Calculated properties

PBEsol on HSE06 geometries gives the tin–nitrogen complex (Sn$_\text{Hf}$–N$_\text{i}$) in monoclinic HfO$_2$ (charge 0, spin 1/2, about C1 symmetry, nucleus: Hf with 6 O at 2.03 to 2.23 Å and 1 N at 2.41 Å, 2.41 Å from the atom with the most spin) a spin-up minus spin-down electron count in the atom's Voronoi cell of 0.029 electrons.

r2SCAN-D4//ωB97X-D3(BJ) predicts that gaseous AlMe2(PH3) (name: dimethyl(phosphine)aluminium) (remark: not checked against measurements; another form is lower in this method) has an EA (adiabatic, anion made up of loosely associated fragments) of 0.35 eV and a VDE of the anionic complex of weakly interacting fragments of 1.08 eV.

DD-RSH-CAM gives Ca on Ti's site in anatase TiO2 (I41/amd) a displacement of Ca from the lattice site in charge state +1 of 0.11 Å, a nearest-neighbour Ca–O distance, charge state 0 of 2.14 Å and a displacement of Ca from the lattice site in charge state 0 of 0.14 Å.

r2SCAN + Kubo-Greenwood on PBEsol geometries gives randomly placed W atoms on Ru sites in Ru (P63/mmc) (12.0 per 100 lattice sites, atoms at rest, averaged over directions) a residual electrical resistivity of 19.0 μΩ·cm and a residual electrical resistivity normalized by defect concentration of 1.6 μΩ cm per % of sites.

DFT-HSE06 gives N on O's site near the interface of SiO2 on the polar faces of Al0.25Ga0.75N (1.2 Å into the amorphous SiO2 from interface 2, the N face, (000-1), of Al0.25Ga0.75N against SiO2, at a site bonded to 2 Si) (remark: one site in one model; one charge is only metastable; includes a wider rearrangement of the stack; not converged with the cell's size; this method missed its lab check; includes rebonding) a vertical charge transition level above the Al$_{0.25}$Ga$_{0.75}$N VBM (charge +3 → +2) of 0.91 eV, a reorganisation energy released in charge state +2 after vertical charge transition from +3 of 1.48 eV and a ΔQ = (Σ m$_i$ ΔR_i²)^½ between charge states +3 and +2 of 3.2 amu^½ Å.

ωB97X-D3(BJ) predicts that the transition state of the gas-phase protolysis Pt(acac)2 + HN(CH3)2 → Pt(N(CH3)2)(acac) + Hacac (singlet path; Hacac: acetylacetone (enol), acac: acetylacetonate) has a breaking platinum–oxygen bond distance of 2.09 Å, a Mayer bond order of the scissile platinum–oxygen bond of 0.38, a breaking hydrogen–nitrogen bond distance of 1.87 Å, a Mayer bond order of the scissile hydrogen–nitrogen bond of 0.09, a distance between the Pt and N atoms of the bond being made of 1.98 Å and a Mayer bond order between the bond-forming Pt and N atoms of 0.82.

transition-state theory with Eckart tunneling on ωB97M-V//ωB97X-D3(BJ) gives the gas-phase protolysis BI(CH3)2 + HI → BI2CH3 + CH4 (remark: this method missed its lab check on rates) a log10 of the fraction of collisions leading to reaction at 100 °C (high-pressure limit) of -18.6, a log10 of the fraction of collisions leading to reaction at 200 °C (high-pressure limit) of -15.6, a log10 of the fraction of collisions leading to reaction at 300 °C (high-pressure limit) of -13.7 and a log10 of the fraction of collisions leading to reaction at 400 °C (high-pressure limit) of -12.2.

r2SCAN+rVV10 predicts that the band of the rock of CH3 bonded to Si (mixed with the antisymmetric Si-C stretch of CH3 bonded to Si; the 2nd highest in wavenumber of 3 such; 2 modes per cell) at the reacting site after the step SiMe3(NMe2) → SiMe3* + NMe2* on bare Cu(111) surface (0.9 nm² supercell) (remark: such values missed their lab check in r2SCAN+rVV10; the product may have lower forms) has a lowest harmonic frequency in the band of 721 1/cm and an ω$_{harm}$ (highest mode of the band) of 729 1/cm.

r2SCAN+rVV10 gives the reaction Ge-Se + HF → Ge-F + H-Se of one molecule with one Ge-Se bond in GeSe$_2$ glass (one site chosen for a low-lying TS, d(Ge–Se) = 2.44 Å, ∠Ge–Se–Ge = 94°, 2 Se on the attacked Ge, 2 Ge on the leaving Se) (remark: this method missed its lab check on reaction energies; a learned potential made the glass; the attacked bond doesn't fully break) a reaction free energy ΔG (T = 25 °C, p = 1 bar for each gas) of 0.42 eV, a reaction free energy ΔG (T = 400 °C, p = 1 bar for each gas) of 0.90 eV and a reaction free energy ΔG (T = 900 °C, p = 1 bar for each gas) of 1.50 eV.

DFT-HSE06 predicts that the gallium–sulfur complex (GaGe–SGe) in diamond-cubic Ge (total spin moment of 0 μB in the +1 charge state and 1 μB in the 0 charge state) (remark: depends on the cell's size) has a (+/0) charge transition level above the VBM of 0.59 eV and a (+/0) charge transition level below the CBM of 0.21 eV.

RPBE on r2SCAN+rVV10 geometries predicts that a shorted metal-ferroelectric-metal structure of Pca2_1 Hf$_{0.5}$Zr$_{0.5}$O$_2$(001) with Ta-terminated TaN(111) as top and bottom electrodes (abrupt-interface monodomain model, ordered alloy 8 cation planes thick, TaN (rock salt) epitaxially strained to the film, P vs. cubic fluorite, added N coverage of 1/2 per outermost cation at the upper interface, P toward the upper interface) (remark: not checked against measurements; an electrode reconstructed; the film became distorted at an interface) has an E$_z$ in the film (+z along the out-of-plane polarization) of -0.7 MV/cm.

DFT-r2SCAN predicts that an O atom (bonded to 1 In and 2 Ga at 1.89 to 2.03 Å) in amorphous InGaO_x (In/Ga = 2/1) (defect-free quenched configuration #7) (remark: such values missed their lab check; a learned potential made the glass; the sign means little, as η is near 1) has a ¹⁷O quadrupolar coupling constant C_Q of 4.32 MHz and an asymmetry parameter η of the electric field gradient tensor of 0.92.

DFT-r2SCAN predicts that O interstitial near the amorphous ZrO$_2$/amorphous Al$_2$O$_3$ interface (1.2 Å into the amorphous Al2O3 from interface 2, bonded to 1 Al + 1 O + 1 Zr at charge 0, bonded to 2 Al + 1 Zr at charge -2, Fermi level at the VBM of amorphous ZrO2, against O2 molecules) (remark: one site in one model; not checked against measurements) has an E$_{form}$(q = 0) of 0.49 eV and an E$_{form}$(q = -1) of 2.16 eV.

rev-vdW-DF2 predicts that COOH adsorbed on Mo(110) precovered with 2.7 N(CH3)2 per nm² (1.12 nm² cell) (remark: this method missed its lab check on clean surfaces) has a ΔE$_f$ (vs. H$_2$O(g), CH$_4$(g), H$_2$(g)) of 0.47 eV and a ΔE$_{ads}$ relative to the clean surface (positive = weaker adsorption) of -0.09 eV.

HSE06 on r2SCAN geometries gives an O atom (neighbours In at 2.03 Å (which has 5 O), In at 2.07 Å (6 O), In at 2.14 Å (6 O); 3.11 Å from the defect) at an O vacancy with one H 4.2 Å away (charge +1; as H on metal; the missing O was bonded to 3 In and 1 Zn; the metals nearest to the vacant site are In at 2.0 Å, In at 2.3 Å, In at 2.5 Å, Zn at 2.6 Å and Zn at 2.6 Å) in amorphous InZnO_x (In/Zn = 1/1) (remark: such values missed their lab check; a learned potential made the glass) a ¹⁷O quadrupolar coupling constant C_Q of 5.63 MHz and an asymmetry parameter η of the electric field gradient tensor of 0.53.

HISS predicts that a Si dangling bond (backed by two O and one Si) with added S near the interface of SiO2 on Si(110) (within non-crystalline SiO$_2$, 1.4 Å from interface no. 1) (remark: one site in one model; a metastable level in HSE06; a lower structure may be missing; the passivant also bonds to other atoms; the same calculation in HSE06 missed its lab check) has an E(+1/0) − E$_V$, with E$_V$ of Si of 0.58 eV and an E(0/-1) − E$_V$, with E$_V$ of Si of 0.13 eV.

r2SCAN+rVV10 gives the reaction W-O + H2S → W-SH + H-O of one molecule with one W-O bond in WO$_3$ glass (on average for 3 bonds taken as representative) (remark: this method missed its lab check on reaction energies; a learned potential made the glass; its cells are open ones, with large voids; the search is unsure in glasses with a metal; at some sites the attacked bond doesn't fully break) a ΔE$_r$ with respect to the isolated gas molecule and the empty glass host (exothermic if < 0) of -0.09 eV.

DFT-r2SCAN predicts that a Zn atom (bonded to 4 O; 3.26 Å from the defect) at interstitial H (charge -1; as H on metal; nearest metals Zn at 1.7 Å, Zn at 1.7 Å, Zn at 3.1 Å, Zn at 3.1 Å and Zn at 3.3 Å) in amorphous indium gallium zinc oxide with an atomic ratio of In:Ga:Zn = 1:3:6 (remark: not checked against measurements; a learned potential made the glass; usually not the lowest form at this charge; without the cell's charged background, about 0.2 eV higher per unit of positive charge; with the core hole its sign may differ) has an initial-state Zn 1s core-level binding energy shift relative to the Zn average in the defect-free film of -0.32 eV and a Zn 1s binding energy shift in the initial-state approximation, relative to the same atom without the defect of -0.04 eV.

r2SCAN ΔSCF on r2SCAN+rVV10 geometries gives a Cl atom (bonded to Hf, and to Ga of the surface; one of 4 alike) of intact adsorbed HfCl4 on GaN(10$\bar{1}$0) (clean surface) (adsorbed at an areal density of 1.01/nm²) (remark: not checked against measurements) a ΔBE(Cl 2p3/2) vs. Cl bonded to Hf in HfCl$_4$(g) of -1.95 eV, an initial-state component of the Cl 2p3/2 binding energy shift with respect to Cl bound to Hf in gaseous HfCl$_4$ of -0.32 eV and a final-state term of ΔBE(Cl 2p3/2) vs. gas-phase HfCl$_4$ (reference Cl bonded to Hf) of -1.63 eV.

HSE06 (partly with r2SCAN force constants) + T-matrix and Boltzmann transport gives boron at an interstitial site (B$_\text{i}$) in rutile GeO$_2$ (P4$_2$/mnm) (defect charge +3, concentration 1e20 cm⁻³, carrier-phonon scattering not included) (remark: the same calculation in r2SCAN missed its lab check on dopants that give free carriers; the defect's scattering is probably a little low) an avg. phonon-defect scattering rate (ΔIFC only, f = 1.5 THz) of 0.82 ns⁻¹, an avg. phonon-defect scattering rate (ΔIFC only, f = 2 THz) of 2.7 ns⁻¹, an avg. phonon-defect scattering rate (ΔIFC only, f = 3 THz) of 17 ns⁻¹, an avg. phonon-defect scattering rate (ΔIFC only, f = 4 THz) of 78 ns⁻¹, an avg. phonon-defect scattering rate (ΔIFC only, f = 6 THz) of 110 ns⁻¹ and an avg. phonon-defect scattering rate (ΔIFC only, f = 8 THz) of 120 ns⁻¹.

r2SCAN+rVV10//rev-vdW-DF2 predicts that chlorine loss from adsorbed SiClI$_3$ (SiClI$_3$* → SiI$_3$* + Cl*) on the Ni/Si-terminated NiSi(010) slab with bulk axes b < a < c (remark: the same calculation in rev-vdW-DF2 missed its lab check; it probably has a faster way to split; only an estimate, as no saddle converged; a reactant or product has no intact minimum) has a transition-state energy relative to the gas-phase reactant of -1.49 eV.

PBEsol on HSE06 geometries predicts that Ni on Hf's site in HfSiO4 (I41/amd) (charge -1, spin 3/2, about Cs symmetry, nucleus: O with 1 Si at 1.62 Å, 1 Ni at 1.99 Å and 1 Hf at 2.20 Å, 1.99 Å from the atom with the most spin) has a ¹⁷O isotropic hyperfine coupling constant of -26.8 MHz, an axial component of the ¹⁷O hyperfine tensor, (A∥ − A$_{iso}$)/2 of -5.56 MHz, a ¹⁷O nuclear quadrupole coupling e²Qq/h of 3.79 MHz and a spin-up minus spin-down electron count in the atom's Voronoi cell of 0.094 electrons.

DFT (LDA) predicts that GaN in the NaCl (B1) structure containing 4.17% calcium and 4.17% germanium on the metal sites (zero external stress, random alloy modelled by one Ga$_{44}$Ca$_2$Ge$_2$N$_{48}$ SQS) (remark: the same calculation in r2SCAN+rVV10 missed its lab check) has an energy relative to the wurtzite-type (B4) structure of 789.2 meV per formula unit.

r2SCAN+rVV10 gives a wurtzite Al$_{0.67}$Sc$_{0.33}$N(0001) capacitor with short-circuited Al(111) electrodes (8 cation planes thick, ordered alloy with zigzag chains of the rarer cation, fcc Al strained to fit the film, abrupt single-domain model, polarized from bottom to top, with one N moved from the film's outermost layer into the electrode at the top interface, one per 55 Å², neutral cell, planes counted from the interface that the polarization points away from) (remark: not checked against measurements; an electrode reconstructed) a cation–anion polar displacement along the film normal in cation plane 7 of 0.49 Å and a cation–anion polar displacement along the film normal in cation plane 8 of 0.58 Å.